SCAN run on tetragonal Al1 N2 Sc1 (#123), at 3 GPa finished: average volume per atom = 9.9 Å3/atom
evGW0@r2SCAN run on monoclinic Au1 Cu1 I4 Rb1 Tl1 (#5) finished: computed band gap E_g = 4.12 eV
r²SCAN run on B19 VPt finished: EPC constant λ = 0.724, electronic MFP λ_e (T = 300 K) = 3.884 nm
HSE run on orthorhombic Al2 Ta3 Zr1 (#42) finished: ΔE_f = -0.26 eV/atom
r²SCAN run on rhombohedral Hf2 Pt1 V3 (#166), +0.75% uniaxial strain along [0001] finished: average volume per atom = 16.3 Å3/atom
GGA-PBEsol run on cubic Cl3 Sc1 (#221) finished: static dielectric constant κ = 19.8
GGA-PBEsol run on rhombohedral Ba2 Cs1 I6 Tl1 (#146) finished: harmonic average of the effective mass of holes over crystal directions = 2.497 m0, modulus of rigidity (Hill average) = 2.61 GPa, VRH Young's modulus = 7.31 GPa, elastic stiffness c11 = 17.77 GPa, elastic stiffness c12 = 12.93 GPa
AK13 run on monoclinic Cd2 Mg4 O1 S1 Te4 (#5) finished: mean electronic dielectric constant ε_∞ = 4.785, long-wavelength index of refraction (isotropic average) = 2.188
HSE run on orthorhombic B1 Ga1 N1 P1 (#26), on the lattice of AlBNP finished: computed band gap E_g = 0.96 eV
revTPSS run on orthorhombic Be1 Cd2 Se1 Te2 (#44) finished: harmonic average of the effective mass of holes over crystal directions = 0.227 m0
MACE-MPA-0 (machine-learned potential) run on tetragonal Pt2 Sc1 Zn1 (#139) finished: ΔE_f = -0.98 eV/atom
GGA-PBEsol run on Mg4PbSiO8 (P3m1) (remark: without LO-TO splitting) finished: top zone-centre optical mode = 871 cm^-1
GGA-PBEsol run on tetragonal La1 Mo2 N1 Si2 (#139) finished: average volume per atom = 16.6 Å3/atom
TASK run on monoclinic Hg4 S1 Se2 Te1 (#10) finished: computed band gap E_g = 0.00 eV
revTPSS run on ScInAuAl (Pmmm) (remark: doubtful: it includes the strain energy of another functional's geometry) finished: ΔE_f = -0.50 eV/atom
r²SCAN run on tetragonal Mo1 Pd1 Ti2 (#123) finished: 300 K lattice-scattering resistivity in the basal plane = 18.62 uOhm cm, 300 K lattice-scattering resistivity along c = 26.97 uOhm cm, EPC constant λ = 0.473, electronic MFP λ_e (T = 300 K) = 7.506 nm
r²SCAN run on tetragonal Nb3 Pd2 (#139), +3% biaxial strain in the (001) plane, other dimensions held finished: lowest q = 0 optical phonon frequency ν_opt (minus sign if imaginary) = 69.47 cm^-1
HSEsol+SOC run on trigonal Cu1 Pd1 (#156) finished: DOS near E_F (about ±0.2 eV) = 0.400 states/eV per atom, mean carrier speed at the Fermi energy = 7.269 10⁵ m/s
GGA-PBEsol run on hexagonal Al1 N1 Ta1 Ti1 (#187) finished: ΔE_f = -1.05 eV/atom
r2SCAN+rVV10 run on hexagonal B4 Y1 Zr1 (#191), 2 + 2 superlattice finished: average volume per atom = 11.1 Å3/atom
LDA run on triclinic Br3 Cl3 Ge1 Rb1 Sc1 (#1) (remark: doubtful: it relaxed to a cell whose proportions differ from the given one's by over 8%) finished: harmonic average of the effective mass of holes over crystal directions = 1.618 m0, mixing energy relative to RbScGeCl₆ and RbScGeBr₆ in the P312 structure = -3.128 meV per atom
r2SCAN+SOC run on trigonal Ag2 La1 Si2 Sr1 (#164) finished: computed band gap E_g = 0.00 eV
GGA-PBEsol run on tetragonal Ba1 Mg1 Si1 Sn2 (#119) finished: DOS near E_F (about ±0.2 eV) = 0.314 states/eV per atom
PBEsol+D3(BJ) run on tetragonal Al1 Cl5 Cs2 (#123) finished: ΔE_f = -2.16 eV/atom